Calculations on subsurface N_i below the stepped Rh(211) surface (N coverage 9.9 atoms/nm² (7 per cell), most weakly bound atom at its most stable subsurface site within 2.15 Å of the surface, the rest staying adsorbed) with BEEF-vdW on rescaled rev-vdW-DF2 geometries (remark: the same calculation in rev-vdW-DF2 missed its lab check on pure metals; a whole plane shifted sideways, so it may depend on the slab's size; reference state: metastable, as a structure with two adatoms bonded lies lower) yield an E_rel with respect to N_ads of 0.12 eV.